Computed values

compound, symmetry, theory, remark, formation energy per atom [eV per atom]
Sc4In2O, "I4/mmm, No. 139", AM05, doubtful: it includes the strain energy of another functional's geometry, -1.17
Ti3MoC2As2, "P3m1, No. 156", rSCAN, doubtful: it includes the strain energy of another functional's geometry, -0.89
Ti2Mo2C3, I4/mmm, PET-OMat-S (machine-learned potential), -, -0.45
Ca3Ru2Au, P4/mmm, MACE-MPA-0 (machine-learned potential), -, 0.06
RbClF, "I4/mmm, No. 139", BLYP, -, -1.89
BiSb3Te4Br4, "Cm, No. 8", rVV10, -, -0.50
Hf4AlN2Te, "P-6m2, No. 187", TM, -, -1.10
Sc2MoAl3, "R-3m, No. 166", GGA-PBEsol, -, -0.41
Mg5ZrPd3Zn3, "Imm2, No. 44", PET-OMat-S (machine-learned potential), -, -0.41
SrAg5, "P6/mmm, No. 191", HSE, -, -0.17
BePb2S3, "Immm, No. 71", AM05, doubtful: it includes the strain energy of another functional's geometry, -0.33
TbCuP2, "I-4m2, No. 119", PET-OMat-S (machine-learned potential), -, -0.83
TiZrMo2Si2, "I4mm, No. 107", HSE, -, -0.61
La2FeMo3C4, "C222, No. 21", GGA-PBEsol, -, 0.03
Mo3Pd, "Pm-3n, No. 223", mBEEF, -, 0.08
BaCaCu4Si4, Cmmm, GGA-PBEsol, -, -0.36
AuSeO3, "P2_1/m, No. 11", MACE-MPA-0 (machine-learned potential), doubtful: it relaxed to a cell whose proportions differ from the given one's by over 8%, -0.37
LiTiNO, "P-6m2, No. 187", MACE-MPA-0 (machine-learned potential), -, -2.00
Cs2Na2SeTe, "P4mm, No. 99", r²SCAN, -, -1.27
CdHg3Se2STe, "Cm, No. 8", rev-vdW-DF2, -, -0.24
BaScCuTe3, "P2_1/m, No. 11", HSE, doubtful: it includes the strain energy of another functional's geometry, -1.38
Cs2TaNbO6, "Imm2, No. 44", HSE, -, -2.48
V2Ag3Au5, Amm2, r²SCAN, -, 0.01
Pt6Ge2S, "P-62m, No. 189", MS-PBEl, doubtful: it includes the strain energy of another functional's geometry, -0.09